According to HSE06 hybrid DFT, MgCaLi2BrCl5 (space group P1, #1) (remark: doubtful: it includes the strain energy of another functional's geometry) has an energy of mixing ΔE_mix (reference states: Li2CaMgCl6 and Li2CaMgBr6, both in space group R3) of 0.466 meV atom⁻¹.